DFT results

When a Pt<sub>4</sub>Pd<sub>5</sub>Zn(110) slab [Pmmm] (6.7 Å thin film) is calculated with DFT-PBEsol, the density of states within about 0.2 eV of the Fermi level is 1.765 states/eV per atom.
We ran MS0 on CaPdMnGe<sub>2</sub> [I-4m2] and found that its computed band gap is 0.00 eV.
We ran HSEsol+SOC on a CsPbTlBr<sub>6</sub>(11-20) slab [P312] (3.8 Å thin film) and found that its computed band gap is 2.86 eV.
When the (11-20) surface of NiAuAgIn2 [P3m1] (4.4 Å film) is calculated with DFT-PBEsol, the surface energy is 0.96 J/m².
When a (110) film of IrRh4 (about 8 Å thick ({210} on the underlying cubic axes)) is calculated with DFT-PBEsol, the work function is 4.74 eV.
When a rutile VO<sub>2</sub>(110) slab [P4<sub>2</sub>/mnm] (12.8 Å thin film) is calculated with DFT (LDA), the work function is 5.83 eV. Experiment gives VO2 (P21/c) a work function of 4.81 eV.
When an AlBN<sub>2</sub>(100) slab [P-4m2] (12.6 Å thin film) is calculated with vdW-DF3-opt2 (remark: doubtful: it includes the strain energy of another functional's geometry), the surface energy is 2.13 J/m².
When a neutral At vacancy (next to 1 Mg and 2 Sn) in a sheet of MgSnAt4 (36-atom cell) is calculated with HISS, the computed gap between filled and empty levels is 1.054 eV, the net spin moment of the cell is 1 μB and the largest spin moment on one atom is 0.239 μB.